Calculated properties

rev-vdW-DF2 run on CH3C-covered Si-terminated IrSi(011) (cell axes b < a < c), A = 1.57 nm² (remark: the surface itself rearranges) finished: WF at 3.8 per nm² = 4.14 eV, average net Bader charge on each adsorbate at 3.8 nm^-2 = -0.88 e, WF at 5.1 per nm² = 3.90 eV, average net Bader charge on each adsorbate at 5.1 nm^-2 = -0.97 e, WF at 6.4 per nm² = 3.72 eV, average net Bader charge on each adsorbate at 6.4 nm^-2 = -0.96 e
RPBE//r2SCAN+rVV10 run on clean RuAl(110) surface after uptake of 12.0 H atoms/nm², cell area 1.00 nm² (remark: r2SCAN+rVV10 missed its lab check on level shifts; r2SCAN+rVV10's magnetism here may be an artefact) finished: Φ = 4.72 eV, Φ(modified) − Φ(unmodified) = 0.14 eV
rev-vdW-DF2 run on SiCl adsorbed on Rh(211), A = 1.07 nm² (remark: the surface itself rearranges; at best metastable in rev-vdW-DF2) finished: WF at 10.3 per nm² = 5.32 eV, average net Bader charge on each adsorbate at 10.3 nm^-2 = 0.70 e
r2SCAN+rVV10 run on single Hf atom on free-standing graphene with a six-atom vacancy (one ring removed) whose 6 edge atoms are substituted by N, adsorbed state, 66-atom supercell of the sheet finished: E_vac − E_F on the atom's side = 4.13 eV
RPBE on rescaled r2SCAN geometries run on CuAl2 (I4/mcm), suspended (110)-oriented film, 0.57 nm in thickness,, 5 atomic layers, Al termination on both faces, as-cut d_12 = 1.35 Å to the subsurface Al layer, ordered O overlayer on the top face, coverage 4.9 atoms nm⁻² (remark: this method missed its lab check on elements' work functions) finished: work function Φ averaged over both faces = 4.84 eV
rev-vdW-DF2 run on an adlayer of N(CH3)2 on Si/Ti-terminated Ti5Si3(0001), 1.44 nm² cell finished: WF at 4.2 per nm² = 2.78 eV, average net Bader charge on each adsorbate at 4.2 nm^-2 = -0.73 e
r2SCAN+rVV10 run on bare Pt(111) following oxygen adsorption, 15.0 × 10¹⁴ cm⁻² O added, cell area 0.80 nm² (remark: a rebuilt layer, which a real surface needn't reach; r2SCAN+rVV10's magnetism here may be an artefact; this method missed its lab check on level shifts) finished: Φ = 6.27 eV, Φ(modified) − Φ(unmodified) = 0.48 eV
rev-vdW-DF2 run on an adlayer of BH on Mo(110), 1.12 nm² cell (remark: lies above a mixture of thinner and denser layers in rev-vdW-DF2) finished: WF at 2.7 per nm² = 4.82 eV, average net Bader charge on each adsorbate at 2.7 nm^-2 = -0.43 e, WF at 15.2 per nm² = 5.14 eV, average net Bader charge on each adsorbate at 15.2 nm^-2 = -0.33 e
r²SCAN run on Al3Sc (Pm-3m), suspended (110)-oriented film, 1.88 nm in thickness,, 13 atomic planes, top and bottom surfaces terminated by aluminum (remark: this method missed its lab check on elements' work functions) finished: work function Φ = 4.10 eV
r2SCAN+rVV10 run on pseudomorphic Co overlayer on bare WC(0001)-W, 1 ML coverage finished: Φ = 4.35 eV, d_min between first-ML atoms and substrate W = 2.57 Å, net Bader charge per atom of the first layer = -0.19 e, absolute value of the Hirshfeld-projected spin moment per atom, top layer = 1.83 Bohr magnetons, d-band center (ε_d) of the topmost layer relative to E_F = -1.49 eV
r²SCAN run on IrAl (Pm-3m), free-standing [110] nanowire (d = 0.8 nm), 16 atoms per unit cell, composition Al8Ir8 (remark: this method missed its lab check on elements' work functions) finished: work function Φ = 4.50 eV
r2SCAN+rVV10 run on coherent epitaxial Ta film on Ti(0001), 2 ML coverage (remark: the slab's magnetism may be an artefact) finished: Φ = 4.99 eV, d_min between first-ML atoms and substrate Ti = 2.82 Å, absolute value of the Hirshfeld-projected spin moment per atom, top layer = 0.00 Bohr magnetons, d-band center (ε_d) of the topmost layer relative to E_F = 1.19 eV
rev-vdW-DF2 run on an adlayer of SiCl on Ni-terminated δ-Ni2Si(100) (axes b < a < c), 1.05 nm² cell (remark: at best metastable in rev-vdW-DF2) finished: WF at 11.5 per nm² = 5.41 eV, average net Bader charge on each adsorbate at 11.5 nm^-2 = 0.24 e
rev-vdW-DF2 run on layer of Br adatoms on the (100) surface of HfN with mixed Hf-N termination, A = 1.03 nm² (remark: the program warned about an electronic state) finished: WF at 8.8 per nm² = 5.44 eV, average net Bader charge on each adsorbate at 8.8 nm^-2 = -0.52 e
rev-vdW-DF2 run on adsorbed layer of CH3 on Al-terminated Al3Ta(110), A = 1.4 nm² (remark: the surface itself rearranges; at best metastable in rev-vdW-DF2) finished: WF at 10.0 per nm² = 4.67 eV
rev-vdW-DF2 run on CN overlayer on tetragonal MoSi2(110) (mixed Mo/Si termination), A = 1.25 nm² (remark: at best metastable in rev-vdW-DF2) finished: WF at 8.0 per nm² = 7.70 eV, average net Bader charge on each adsorbate at 8.0 nm^-2 = -0.84 e